Formula & Case & Functional & Remark & Result \\
\hline
a-InGaO (In:Ga = 2:1) & O atom (bonded to 2 In and 1 Ga; to 3 In and 1 Ga without the defect; 1.81 Å from the defect) at interstitial H (charge -1; as a hydroxyl; nearest metals In at 2.4 Å, In at 2.5 Å, In at 2.5 Å, In at 2.9 Å and Ga at 3.2 Å) & r2SCAN & such values missed their lab check; a learned potential made the glass; it may ionize in a larger cell; metals trap two of the electrons, and in HSE06 such forms are almost never as stable as charge +1; includes a lasting rearrangement of the glass & ¹⁷O C_Q 4.19 MHz; η (EFG) 0.88 \\
amorphous Ga-Zn oxide (Ga:Zn = 1:2) & O atom (bonded to 1 Ga and 3 Zn at 1.86 to 2.16 Å) (the lower in coupling of 2 such), defect-free, quenched sample 4 & r2SCAN & such values missed their lab check; a learned potential made the glass & ¹⁷O C_Q -3.49 MHz; η (EFG) 0.65 \\
reduced-density amorphous InGaZnO4 (ρ = 4.75 g cm⁻³) & O atom (bonded to 1 In, 1 Ga and 1 Zn; 3.77 Å from the defect) at an O vacancy holding one H (charge -1; as H on metal; the missing O was bonded to 3 In; nearest metals In at 1.7 Å, In at 1.7 Å, In at 2.2 Å, Zn at 3.1 Å and Zn at 3.3 Å) & r2SCAN & such values missed their lab check; a learned potential made the glass; it may ionize in a larger cell; metals trap two of the electrons, and in HSE06 such forms are almost never as stable as charge +1 & ¹⁷O C_Q 5.96 MHz; η (EFG) 0.47 \\
a-GaZnO (Ga:Zn = 2:1) & O atom (bonded to 2 Ga and 1 Zn; 3.48 Å from the defect) at an O vacancy holding two H (charge +2; as one H on metal and a hydroxyl; the missing O was bonded to 2 Ga and 1 Zn; nearest metals Zn at 1.7 Å, Ga at 1.8 Å, Ga at 3.1 Å, Ga at 3.3 Å and Ga at 3.3 Å) & r2SCAN & such values missed their lab check; a learned potential made the glass; includes a lasting rearrangement of the glass & ¹⁷O C_Q 5.11 MHz; η (EFG) 0.31 \\
amorphous In-Ga oxide (In:Ga = 1:2) & O atom (bonded to 3 Ga at 1.85 to 1.90 Å), defect-free, quenched sample 3 & HSE06 on r2SCAN geometries & such values missed their lab check; a learned potential made the glass & ¹⁷O C_Q 5.95 MHz \\
amorphous In-Ga-Zn oxide (In:Ga:Zn = 5:1:6) & O atom (bonded to 2 In and 1 Zn; 3.65 Å from the defect) at an O vacancy holding one H (charge +1; as H on metal; the missing O was bonded to 3 In and 1 Zn; nearest metals Zn at 2.0 Å, In at 2.3 Å, In at 2.4 Å, In at 2.8 Å and In at 2.8 Å) & HSE06 on r2SCAN geometries & such values missed their lab check; a learned potential made the glass & ¹⁷O C_Q 4.37 MHz \\
amorphous In-Ga-Zn oxide (In:Ga:Zn = 10:1:1) & O atom (bonded to 3 In and 1 Zn; 3.27 Å from the defect) at interstitial H (charge +1; as a hydroxyl; nearest metals Zn at 2.5 Å, In at 2.8 Å, In at 2.9 Å, In at 2.9 Å and In at 3.0 Å) & r2SCAN & such values missed their lab check; a learned potential made the glass & ¹⁷O C_Q 1.79 MHz; η (EFG) 0.31 \\
amorphous Ga-Zn oxide (Ga:Zn = 1:1) & O atom (bonded to 1 Ga and 2 Zn; 3.53 Å from the defect) at an O vacancy (charge 0; the missing O was bonded to 2 Ga and 2 Zn; nearest metals Ga at 1.2 Å, Ga at 1.6 Å, Zn at 2.4 Å, Zn at 2.4 Å and Zn at 3.4 Å) & r2SCAN & such values missed their lab check; a learned potential made the glass & ¹⁷O C_Q 5.03 MHz; η (EFG) 0.44 \\
a-InZnO (In:Zn = 2:1) & O atom (bonded to 3 In and 1 Zn; 3.60 Å from the defect) at interstitial H (charge +1; as a hydroxyl; nearest metals Zn at 2.5 Å, In at 2.6 Å, In at 2.6 Å, Zn at 2.7 Å and In at 2.8 Å) & LAK on r2SCAN geometries & such values missed their lab check; a learned potential made the glass & ¹⁷O C_Q 2.80 MHz \\
amorphous In-Zn oxide (In:Zn = 5:1) & O atom (bonded to 3 In; 3.18 Å from the defect) at interstitial H (charge -1; as a hydroxyl; nearest metals In at 2.6 Å, In at 2.7 Å, In at 2.7 Å, In at 3.0 Å and In at 3.1 Å) & HSE06 on r2SCAN geometries & such values missed their lab check; a learned potential made the glass; it may ionize in a larger cell; metals trap two of the electrons, and in HSE06 such forms are almost never as stable as charge +1; includes a lasting rearrangement of the glass & ¹⁷O C_Q 5.25 MHz \\
amorphous In-Ga oxide (In:Ga = 1:5) & O atom (of a hydroxyl; neighbours Ga at 1.87 Å (which has 5 O), In at 2.19 Å (6 O); H at 1.040 Å; 1.04 Å from the defect) at interstitial H (charge +1; as a hydroxyl; nearest metals Ga at 2.3 Å, Ga at 2.5 Å, In at 2.5 Å, Ga at 2.6 Å and Ga at 3.0 Å) & HSE06 on r2SCAN geometries & such values missed their lab check; a learned potential made the glass; the sign means little, as η is near 1 & ¹⁷O C_Q -3.21 MHz; η (EFG) 0.90 \\
amorphous In-Ga-Zn oxide (In:Ga:Zn = 1:4:1) & O atom (bonded to 2 Ga and 1 Zn; 2.28 Å from the defect) at an O vacancy with one H 3.1 Å away (charge -1; as H on metal; the missing O was bonded to 3 Ga; the metals nearest to the vacant site are Ga at 1.6 Å, Ga at 2.3 Å, Ga at 2.6 Å, Ga at 3.0 Å and Zn at 3.2 Å) & LAK on r2SCAN geometries & such values missed their lab check; a learned potential made the glass; it may ionize in a larger cell; metals trap two of the electrons, and in HSE06 such forms are almost never as stable as charge +1; includes a lasting rearrangement of the glass & ¹⁷O C_Q 4.79 MHz \\